- bare (111)-oriented copper surface, ordered monolayer of the amine C8H19N (R-NH2 → RNH2*, R = octyl), coverage 5.21 molecules nm⁻², 2 per surface cell: rev-vdW-DF2 (remark: not checked against measurements) surface work function prior to functionalisation 5.07 eV